[ωB97M-V//r2SCAN+rVV10] model SiOCH: methylated a-SiO2, 2.8 Si-CH3 nm⁻², 1.4 OH nm⁻², reaction Ru(chd)(CO)3 → Ru(chd)(CO)2* + CO (Ru(chd)(CO)3 = tricarbonyl(1,3-cyclohexadiene)ruthenium) at a full inhibitor layer of bis(dimethylamino)dimethylsilane (bound by SiMe2(NMe2)2 + H* → SiC4H12N* + C2H7N; 0.7 per nm²), 1.45 nm² supercell (remark: not checked against measurements; a spectator ligand has slipped on or left its metal; from a constrained structure, not a true saddle; one patch of a glass that a learned potential made; the constraint may raise the top; the slab may have a lower form; the true top may be higher): transition-state energy relative to the separated reactants = 1.49 eV, transition-state energy relative to the adsorbed state = 2.19 eV, TS energy on the inhibited surface relative to that on the uninhibited surface, each at its best site = 0.59 eV